Simulation summary

The reaction La-O + CH3OH → La-OCH3 + H-O of one molecule with one La-O bond in LaAlO3 in the amorphous state (at one 2.68 Å bond picked as typical, with the attacked La bonded to 6 O, and the leaving O to 1 Al and 3 La at angles of 92°, 100° and 141° to the bond) was studied in transition-state theory on r2SCAN+rVV10 (remark: not checked against measurements; a learned potential made the glass; other bonds change too; the search is unsure in glasses with a metal; the attacked bond doesn't fully break; no tunnelling or back reaction), where its log10 of the rate constant in s⁻¹ (once the molecule is beside the bond, 400 °C) equals 7.3, its log10 of the rate per bond in s⁻¹ (in equilibrium with the gas at 1 bar, 400 °C) equals -17.6, its log10 of the rate constant in s⁻¹ (once the molecule is beside the bond, 900 °C) equals 10.0 and its log10 of the rate per bond in s⁻¹ (in equilibrium with the gas at 1 bar, 900 °C) equals -8.8. The reaction Ge-Se + HF → Ge-F + H-Se of one molecule with one Ge-Se bond in GeSe in the amorphous state (at one 2.4 Å bond picked for a low product, with the attacked Ge bonded to 4 Se, and the leaving Se to 2 Ge at an angle of 94° to the bond) was studied in transition-state theory on r2SCAN+rVV10 (remark: not checked against measurements; a learned potential made the glass; other bonds change too; may be several orders of magnitude too high; no tunnelling or back reaction), where its log10 of the rate constant in s⁻¹ (once the molecule is beside the bond, 25 °C) equals 0.2 and its log10 of the rate per bond in s⁻¹ (in equilibrium with the gas at 1 bar, 25 °C) equals -3.7. Within transition-state theory on r2SCAN+rVV10, the reaction Ge-S + H2S → Ge-SH + H-S of one molecule with one Ge-S bond in amorphous GeS2 (at one 2.22 Å bond picked as typical, with the attacked Ge bonded to 4 S, and the leaving S to 2 Ge at an angle of 106° to the bond) (remark: not checked against measurements; a learned potential made the glass; may be several orders of magnitude too high; no tunnelling or back reaction) is found to have a log10 of the rate constant in s⁻¹ (once the molecule is beside the bond, 25 °C) of -10.1 and a log10 of the rate per bond in s⁻¹ (in equilibrium with the gas at 1 bar, 25 °C) of -11.6. Within r2SCAN+rVV10 + harmonic transition-state theory on rescaled rev-vdW-DF2 geometries and vibrations, out-diffusion of O at the tetragonal MoSi2(110) surface terminated by both Mo and Si (1.9 O atoms/nm², from its most stable site up to 2.15 Å deep to that on the surface) (remark: not checked against measurements; a host atom moved far off its site; almost no barrier, so only a formal rate) is found to have a log10 of the rate constant in s⁻¹ (200 °C) of 13.0, a log10 of the rate constant in s⁻¹ (300 °C) of 13.0 and a log10 of the rate constant in s⁻¹ (400 °C) of 13.0.